Simulation summary

A Ga atom (bonded to 4 O; 3.96 Å from the defect) at an O vacancy holding one H (charge -1; as H on metal; the missing O was bonded to 3 In and 1 Zn; nearest metals In at 1.7 Å, Zn at 2.0 Å, In at 2.5 Å, In at 2.7 Å and In at 2.8 Å) in low-density a-InGaZnO4 (ρ = 5.53 g/cm³) was studied in LAK on r²SCAN geometries (remark: such values missed their lab check; a learned potential made the glass; it may ionize in a larger cell; metals trap two of the electrons, and in HSE06 such forms are almost never as stable as charge +1; the sign means little, as η is near 1), where its quadrupole coupling C_Q of ⁷¹Ga equals 18.4 MHz.